With rev-vdW-DF2, we obtain for CoAlCl6 (cobalt aluminum chloride) (C2/c, No. 15) (remark: doubtful) an electron effective mass m* of 3.91 m0.